HfVGa [I4/mmm], Mn at the vanadium position (Mn_V), 1 in 10
functional: hybrid DFT (HSE06)
density of states within about 0.4 eV of the Fermi energy: 0.567 states/eV per atom

In3Ga5N4As4 [P3m1]
functional: DFT-PBEsol
formation energy from the elements: 0.03 eV atom⁻¹

AgAl [P2_1/m], neutral Ne at an interstitial site (Ne_i), 32-atom cell, Ag-rich
functional: DFT (r2SCAN)
energy of formation: 4.12 eV

A15 V3Au, Sc at the vanadium position (Sc_V), 1 in 24
functional: DFT (r2SCAN)
lattice constant a: 4.866 Å
average bond length at the dopant site (14 nearest neighbors): 2.886 Å
relative variation of the volume per atom: 1.589 %

La8Ir3 [R-3]
functional: BLYP
remark: doubtful: it includes the strain energy of another functional's geometry
formation energy from the elements: -0.55 eV atom⁻¹

MoPO4 [Cmcm]
functional: DFT (r2SCAN)
remark: not the ground state
largest local spin magnetic moment μ_spin: 1.988 μB

Ti2NbCN2(100) surface [I4mm], 9.1 Å film
functional: DFT (r2SCAN)
average nearest-neighbour interatomic distance: 2.063 Å
film thickness (nucleus to nucleus): 7.683 Å
shortest interatomic contact: 1.987 Å

Ca2Au2AsSb(11-20) surface [P3m1], 6.8 Å film
functional: hybrid DFT (HSE06)
remark: doubtful: it includes the strain energy of another functional's geometry
γ_surf: 0.54 J/m²